CuZn2O3 (Cm) by MACE-MPA-0 (machine-learned potential) -> lowest Γ-point phonon frequency excluding acoustic modes (imaginary reported as negative) 66.99 cm-1
tetragonal GeSi6C7 (I-4m2) by PET-OMat-S (machine-learned potential) -> lowest Γ-point phonon frequency excluding acoustic modes (imaginary reported as negative) 145.6 cm-1
cubic Zr2PbBaO6 (Fm-3m) by MACE-MPA-0+D3(BJ) (machine-learned potential) -> lowest Γ-point phonon frequency excluding acoustic modes (imaginary reported as negative) -142.1 cm-1
trigonal ordered Al0.5Ga0.5As (P3m1), at the lattice parameters of AlGaP2 by RPBE -> lowest Γ-point phonon frequency excluding acoustic modes (imaginary reported as negative) 49.65 cm-1
orthorhombic TaScBa2O6 (Pmm2) by DFT-PBEsol -> lowest Γ-point phonon frequency excluding acoustic modes (imaginary reported as negative) -38.29 cm-1
hexagonal vanadium-gallium (P63/mmc) by SevenNet-0 (machine-learned potential) -> lowest Γ-point phonon frequency excluding acoustic modes (imaginary reported as negative) -48.29 cm-1
trigonal Sn3GeSi2 (P3m1) by DFT-PBE -> lowest Γ-point phonon frequency excluding acoustic modes (imaginary reported as negative) 43.48 cm-1
calcite-type scandium borate, at the lattice parameters of InBO3 by DFT-PBEsol -> lowest Γ-point phonon frequency excluding acoustic modes (imaginary reported as negative) 191.0 cm-1
tetragonal In8Te3Se2S3 (P4mm) by SevenNet-0 (machine-learned potential) -> lowest Γ-point phonon frequency excluding acoustic modes (imaginary reported as negative) -68.85 cm-1
cubic YInCs2Br6 (Fm-3m), at the lattice parameters of Cs2NaYBr6 by r2SCAN+SOC -> lowest Γ-point phonon frequency excluding acoustic modes (imaginary reported as negative) -39.50 cm-1
anatase titanium dioxide (I41/amd), uniaxially strained by -1% along [110] by DFT-PBE -> lowest Γ-point phonon frequency excluding acoustic modes (imaginary reported as negative) 121.2 cm-1
CdZn2Sc2O6 (R3m) by MACE-MPA-0+D3(BJ) (machine-learned potential) -> lowest Γ-point phonon frequency excluding acoustic modes (imaginary reported as negative) 39.44 cm-1
Mg4SnSiO8 (P3m1) by SevenNet-l3i5 (machine-learned potential) -> lowest Γ-point phonon frequency excluding acoustic modes (imaginary reported as negative) 90.58 cm-1
monoclinic Mg2ScKF8 (Cm) by PET-MAD-S 1.6 (machine-learned potential) -> lowest Γ-point phonon frequency excluding acoustic modes (imaginary reported as negative) -100.1 cm-1
trigonal Al3Ga3As5Sb (P3m1), ε_biax = -2% in the (0001) plane by PET-OMat-S (machine-learned potential) -> lowest Γ-point phonon frequency excluding acoustic modes (imaginary reported as negative) 35.67 cm-1
lithium bromide, 2D sheet, +1.6% in-plane biaxial strain by DFT-PBEsol -> lowest Γ-point phonon frequency excluding acoustic modes (imaginary reported as negative) 61.68 cm-1